Relaxed structures from a DFT study of atomic Cl adsorbed on Al/Ni-terminated NiAl(110) precovered with 12.8 H per nm²

They can include metastable forms and reference structures, such as a clean host or a free molecule. Learned potentials proposed many of the starting structures, and made any amorphous part.

A slab (Al32ClH12Ni32), relaxed in rev-vdW-DF2 with the first 32 atoms held:
77
Lattice="9.9787 0 0 -3.3262 9.408 0 0 0 22.5" pbc="T T F"
Ni 0 0 6
Al 2.495 0 6
Ni 4.989 0 6
Al 7.484 0 6
Al -0.832 2.352 6
Ni 1.663 2.352 6
Al 4.158 2.352 6
Ni 6.652 2.352 6
Ni -1.663 4.704 6
Al 0.832 4.704 6
Ni 3.326 4.704 6
Al 5.821 4.704 6
Al -2.495 7.056 6
Ni 0 7.056 6
Al 2.495 7.056 6
Ni 4.989 7.056 6
Al 0.832 1.176 8.037
Ni 3.326 1.176 8.037
Al 5.821 1.176 8.037
Ni 8.316 1.176 8.037
Ni 0 3.528 8.037
Al 2.495 3.528 8.037
Ni 4.989 3.528 8.037
Al 7.484 3.528 8.037
Al -0.832 5.88 8.037
Ni 1.663 5.88 8.037
Al 4.158 5.88 8.037
Ni 6.653 5.88 8.037
Ni -1.663 8.232 8.037
Al 0.832 8.232 8.037
Ni 3.326 8.232 8.037
Al 5.821 8.232 8.037
Al 7.511 0.033 9.998
Ni 1.651 2.294 10.045
Al 4.16 2.35 9.991
Al 9.14 2.361 9.991
Al 0.789 4.685 10.011
Ni 3.278 4.725 10.034
Ni -3.304 9.376 10.039
Ni 5.017 0.025 10.076
Al 5.807 4.736 10.06
Ni 8.305 4.724 10.114
Al -2.487 7.049 10.137
Al 2.489 7.073 10.085
Al -0.801 9.36 10.081
Ni 6.656 2.394 10.198
Ni 0.009 7.027 10.225
Ni 4.982 7.084 10.188
Ni 8.445 1.188 11.946
Ni 4.847 3.551 11.94
Ni 3.415 1.223 12.024
Ni -0.067 3.462 12.027
Al 2.43 3.456 12.03
Al 0.901 1.144 12.081
Ni 1.511 5.648 12.082
Al 3.918 5.936 12.122
Al 1.078 8.199 12.142
Ni 3.483 8.482 12.052
Al -0.99 5.938 12.223
Al 6.006 8.193 12.177
Al 5.863 1.272 12.25
Al 7.43 3.528 12.254
Ni 6.354 5.736 12.309
Ni -1.317 8.413 12.403
H -0.503 2.137 12.975
H 3.86 2.547 12.967
H 0.361 4.809 13.005
H 5.151 4.793 13.032
H 4.659 9.25 12.956
H -0.106 9.378 13.116
H 7.493 5.18 13.275
H 2.558 5.725 13.297
H 2.469 8.514 13.287
H -2.513 9 13.28
H 6.09 6.884 13.386
H -1.105 7.231 13.455
Cl 6.635 2.287 14.265

A slab (Al32ClH12Ni32), relaxed in rev-vdW-DF2 with the first 32 atoms held:
77
Lattice="9.9787 0 0 -3.3262 9.408 0 0 0 22.5" pbc="T T F"
Ni 0 0 6
Al 2.495 0 6
Ni 4.989 0 6
Al 7.484 0 6
Al -0.832 2.352 6
Ni 1.663 2.352 6
Al 4.158 2.352 6
Ni 6.652 2.352 6
Ni -1.663 4.704 6
Al 0.832 4.704 6
Ni 3.326 4.704 6
Al 5.821 4.704 6
Al -2.495 7.056 6
Ni 0 7.056 6
Al 2.495 7.056 6
Ni 4.989 7.056 6
Al 0.832 1.176 8.037
Ni 3.326 1.176 8.037
Al 5.821 1.176 8.037
Ni 8.316 1.176 8.037
Ni 0 3.528 8.037
Al 2.495 3.528 8.037
Ni 4.989 3.528 8.037
Al 7.484 3.528 8.037
Al -0.832 5.88 8.037
Ni 1.663 5.88 8.037
Al 4.158 5.88 8.037
Ni 6.653 5.88 8.037
Ni -1.663 8.232 8.037
Al 0.832 8.232 8.037
Ni 3.326 8.232 8.037
Al 5.821 8.232 8.037
Ni -1.637 4.684 10.029
Ni 0.018 7.026 10.033
Al -2.492 7.068 9.997
Al 2.512 7.054 9.995
Al -0.897 9.391 10.005
Al 4.111 9.397 9.998
Ni 4.916 0.053 10.078
Al -0.812 2.351 10.094
Al 4.16 2.38 10.096
Ni 6.658 2.375 10.122
Al 0.87 4.677 10.075
Ni 3.347 4.706 10.106
Al 5.836 4.71 10.058
Ni 9.925 0.007 10.17
Ni 1.669 2.353 10.159
Ni 5.002 7.064 10.205
Ni 6.811 5.902 11.936
Ni 3.105 0.987 12.039
Ni 8.114 1.008 12.02
Ni 1.775 5.972 12.02
Ni 3.189 8.266 11.978
Al 5.638 1.233 12.142
Al -0.74 5.876 12.057
Ni -1.731 8.194 12.075
Al 0.773 8.212 12.059
Al 0.642 1.239 12.206
Al 2.776 3.435 12.207
Al 7.773 3.457 12.163
Ni 5.316 3.723 12.284
Al 4.246 5.921 12.257
Al 5.783 8.221 12.31
Ni 0.374 3.763 12.365
H 7.075 0.103 12.957
H 6.53 4.615 13.019
H -2.17 6.845 12.976
H 2.194 7.267 12.997
H -0.673 9.115 13.025
H 1.59 4.67 13.094
H 8.06 2.032 13.227
H 3.023 1.991 13.262
H 5.533 2.512 13.33
H -0.816 4.332 13.262
H 4.188 4.252 13.271
H 0.538 2.534 13.39
Cl 5.009 7.095 14.284

A slab (Al32ClH12Ni32), relaxed in rev-vdW-DF2 with the first 32 atoms held:
77
Lattice="9.9787 0 0 -3.3262 9.408 0 0 0 22.5" pbc="T T F"
Ni 0 0 6
Al 2.495 0 6
Ni 4.989 0 6
Al 7.484 0 6
Al -0.832 2.352 6
Ni 1.663 2.352 6
Al 4.158 2.352 6
Ni 6.652 2.352 6
Ni -1.663 4.704 6
Al 0.832 4.704 6
Ni 3.326 4.704 6
Al 5.821 4.704 6
Al -2.495 7.056 6
Ni 0 7.056 6
Al 2.495 7.056 6
Ni 4.989 7.056 6
Al 0.832 1.176 8.037
Ni 3.326 1.176 8.037
Al 5.821 1.176 8.037
Ni 8.316 1.176 8.037
Ni 0 3.528 8.037
Al 2.495 3.528 8.037
Ni 4.989 3.528 8.037
Al 7.484 3.528 8.037
Al -0.832 5.88 8.037
Ni 1.663 5.88 8.037
Al 4.158 5.88 8.037
Ni 6.653 5.88 8.037
Ni -1.663 8.232 8.037
Al 0.832 8.232 8.037
Ni 3.326 8.232 8.037
Al 5.821 8.232 8.037
Ni 5.015 7.025 10.036
Al -2.475 7.057 9.993
Al 2.51 7.061 10.004
Al -0.88 9.391 9.999
Al 4.1 9.391 10.002
Ni 9.931 0.045 10.109
Al 4.171 2.346 10.089
Al -0.827 2.369 10.096
Ni 1.66 2.371 10.114
Ni 6.658 2.358 10.133
Ni -1.651 4.7 10.073
Al 0.85 4.701 10.062
Ni 3.344 4.689 10.051
Al 5.852 4.679 10.073
Ni 0.042 7.086 10.135
Ni 1.594 9.389 10.233
Ni 3.115 1.021 11.986
Ni 8.099 0.993 12.033
Ni 1.759 5.948 11.974
Ni 6.745 5.978 12.015
Ni -1.75 8.206 12.02
Ni 3.277 8.2 12.038
Al -0.757 5.895 12.088
Al 4.237 5.892 12.071
Al 5.784 8.215 12.085
Al 0.662 1.238 12.166
Al 5.644 1.265 12.188
Al 7.758 3.439 12.19
Al 2.771 3.456 12.167
Ni 0.334 3.749 12.332
Ni 5.343 3.772 12.355
Al 0.793 8.237 12.512
H 2.103 0.08 12.949
H 2.83 6.839 12.958
H -2.216 6.903 13.01
H 4.314 9.122 13.011
H 1.555 4.644 13.051
H 6.561 4.657 13.076
H 3.066 2.022 13.213
H 7.993 2.003 13.248
H -0.833 4.329 13.26
H 4.155 4.344 13.257
H 0.527 2.516 13.357
H 5.515 2.545 13.38
Cl 0.785 8.109 14.695

A slab (Al32ClH12Ni32), relaxed in rev-vdW-DF2 with the first 32 atoms held:
77
Lattice="9.9787 0 0 -3.3262 9.408 0 0 0 22.5" pbc="T T F"
Ni 0 0 6
Al 2.495 0 6
Ni 4.989 0 6
Al 7.484 0 6
Al -0.832 2.352 6
Ni 1.663 2.352 6
Al 4.158 2.352 6
Ni 6.652 2.352 6
Ni -1.663 4.704 6
Al 0.832 4.704 6
Ni 3.326 4.704 6
Al 5.821 4.704 6
Al -2.495 7.056 6
Ni 0 7.056 6
Al 2.495 7.056 6
Ni 4.989 7.056 6
Al 0.832 1.176 8.037
Ni 3.326 1.176 8.037
Al 5.821 1.176 8.037
Ni 8.316 1.176 8.037
Ni 0 3.528 8.037
Al 2.495 3.528 8.037
Ni 4.989 3.528 8.037
Al 7.484 3.528 8.037
Al -0.832 5.88 8.037
Ni 1.663 5.88 8.037
Al 4.158 5.88 8.037
Ni 6.653 5.88 8.037
Ni -1.663 8.232 8.037
Al 0.832 8.232 8.037
Ni 3.326 8.232 8.037
Al 5.821 8.232 8.037
Ni 0.034 7.022 10.021
Al -2.493 7.066 10.001
Al 2.514 7.069 10.002
Al -0.886 9.389 9.999
Al 4.124 9.389 9.996
Ni 4.951 0.057 10.115
Al -0.828 2.353 10.112
Ni 1.649 2.356 10.146
Al 4.139 2.372 10.097
Ni 6.617 2.376 10.086
Ni -1.658 4.692 10.06
Al 0.86 4.679 10.07
Ni 3.335 4.706 10.09
Al 5.832 4.702 10.071
Ni 5.012 7.065 10.079
Ni 9.944 0.038 10.294
Ni 3.065 0.993 12.041
Ni 8.02 1.071 11.971
Ni 1.749 5.982 12.011
Ni 6.722 5.971 12.013
Ni -1.672 8.136 12.006
Al 7.71 3.491 12.148
Al -0.754 5.891 12.062
Al 4.226 5.926 12.1
Al 0.804 8.221 12.069
Ni 3.257 8.22 12.067
Al 5.607 1.261 12.171
Al 2.743 3.442 12.194
Ni 0.322 3.778 12.349
Ni 5.268 3.769 12.348
Al 5.772 8.249 12.295
Al 0.616 1.258 12.351
H 7.104 0.081 12.991
H -2.175 6.815 12.984
H 2.733 6.923 13.025
H -0.623 9.088 12.985
H 1.544 4.676 13.068
H 6.499 4.656 13.069
H 7.978 2.087 13.195
H 2.925 1.981 13.266
H 4.107 4.335 13.282
H -0.847 4.385 13.25
H 5.464 2.534 13.368
H 0.502 2.645 13.43
Cl 6.575 9.304 14.291

A slab (Al32ClH12Ni32), relaxed in rev-vdW-DF2 with the first 32 atoms held:
77
Lattice="9.9787 0 0 -3.3262 9.408 0 0 0 22.5" pbc="T T F"
Ni 0 0 6
Al 2.495 0 6
Ni 4.989 0 6
Al 7.484 0 6
Al -0.832 2.352 6
Ni 1.663 2.352 6
Al 4.158 2.352 6
Ni 6.652 2.352 6
Ni -1.663 4.704 6
Al 0.832 4.704 6
Ni 3.326 4.704 6
Al 5.821 4.704 6
Al -2.495 7.056 6
Ni 0 7.056 6
Al 2.495 7.056 6
Ni 4.989 7.056 6
Al 0.832 1.176 8.037
Ni 3.326 1.176 8.037
Al 5.821 1.176 8.037
Ni 8.316 1.176 8.037
Ni 0 3.528 8.037
Al 2.495 3.528 8.037
Ni 4.989 3.528 8.037
Al 7.484 3.528 8.037
Al -0.832 5.88 8.037
Ni 1.663 5.88 8.037
Al 4.158 5.88 8.037
Ni 6.653 5.88 8.037
Ni -1.663 8.232 8.037
Al 0.832 8.232 8.037
Ni 3.326 8.232 8.037
Al 5.821 8.232 8.037
Ni 6.716 2.336 10.049
Al -0.769 2.385 10.044
Ni 3.271 4.671 10.037
Al 5.784 4.668 10.029
Ni 8.291 4.729 9.997
Al 2.447 7.03 9.988
Al 7.448 7.066 10
Al 2.519 0.021 10.122
Ni 1.693 2.343 10.064
Al 4.202 2.353 10.116
Al 0.8 4.686 10.054
Ni -0.03 7.098 10.126
Ni 4.968 7.051 10.146
Al 4.189 9.394 10.105
Ni 0.022 0.037 10.162
Ni 5.003 0.026 10.16
Ni 6.618 5.851 11.929
Al 7.568 3.572 12.02
Ni 1.609 5.86 12.027
Ni 3.136 8.016 11.955
Al 6.073 1.137 12.126
Ni 8.491 1.322 12.054
Al 2.573 3.507 12.085
Al 4.128 5.829 12.094
Al -0.863 5.863 12.076
Ni -1.85 8.072 12.075
Al 1.045 1.091 12.189
Al 0.706 8.276 12.197
Al 5.706 8.263 12.232
Ni 0.058 3.592 12.306
Ni 5.087 3.614 12.308
Ni 3.651 1.315 12.378
H -0.273 2.053 13.044
H 6.31 4.517 13.027
H -2.335 6.749 12.969
H 2.081 7.17 12.993
H 1.312 4.484 13.056
H 4.922 2.179 13.163
H -1.039 4.304 13.238
H 7.468 1.137 13.273
H 2.478 1.907 13.273
H 4.007 4.335 13.257
H -2.167 9.048 13.294
H 3.838 0.125 13.441
Cl 4.834 7.75 14.239

A slab (Al32H12Ni32), relaxed in rev-vdW-DF2 with the first 32 atoms held:
76
Lattice="9.9787 0 0 -3.3262 9.408 0 0 0 22.5" pbc="T T F"
Ni 0 0 6
Al 2.495 0 6
Ni 4.989 0 6
Al 7.484 0 6
Al -0.832 2.352 6
Ni 1.663 2.352 6
Al 4.158 2.352 6
Ni 6.652 2.352 6
Ni -1.663 4.704 6
Al 0.832 4.704 6
Ni 3.326 4.704 6
Al 5.821 4.704 6
Al -2.495 7.056 6
Ni 0 7.056 6
Al 2.495 7.056 6
Ni 4.989 7.056 6
Al 0.832 1.176 8.037
Ni 3.326 1.176 8.037
Al 5.821 1.176 8.037
Ni 8.316 1.176 8.037
Ni 0 3.528 8.037
Al 2.495 3.528 8.037
Ni 4.989 3.528 8.037
Al 7.484 3.528 8.037
Al -0.832 5.88 8.037
Ni 1.663 5.88 8.037
Al 4.158 5.88 8.037
Ni 6.653 5.88 8.037
Ni -1.663 8.232 8.037
Al 0.832 8.232 8.037
Ni 3.326 8.232 8.037
Al 5.821 8.232 8.037
Al 7.512 0.026 10.016
Al -0.831 2.349 10.008
Al 4.159 2.354 10.003
Ni 6.663 2.407 10.049
Al 0.804 4.679 10.015
Ni 5.008 0.002 10.066
Ni 1.653 2.292 10.052
Ni -1.655 4.725 10.084
Ni 3.304 4.71 10.059
Al 5.803 4.744 10.084
Al -2.493 7.052 10.14
Al 2.492 7.06 10.095
Al -0.811 9.363 10.084
Ni 6.651 9.38 10.076
Ni 0.008 7.026 10.217
Ni 4.98 7.084 10.201
Ni 3.413 1.214 12.036
Ni 8.37 1.246 12.048
Al 2.45 3.443 12.041
Ni -0.052 3.456 12.041
Ni 4.907 3.489 12.041
Al 0.879 1.149 12.09
Al 5.87 1.267 12.057
Al 7.438 3.544 12.099
Ni 1.516 5.628 12.093
Al 3.927 5.927 12.138
Al 1.067 8.194 12.148
Ni 3.477 8.479 12.089
Al -0.996 5.934 12.215
Al 5.986 8.172 12.203
Ni 6.335 5.703 12.382
Ni -1.34 8.413 12.395
H -0.571 2.168 13.025
H 3.922 2.508 13.017
H 0.35 4.821 13.012
H 4.635 9.285 13.01
H 5.133 4.758 13.107
H -0.128 9.364 13.118
H 7.526 5.124 13.28
H 2.572 5.685 13.305
H 2.433 8.405 13.307
H -2.537 8.995 13.28
H 6.092 6.874 13.437
H -1.108 7.234 13.446
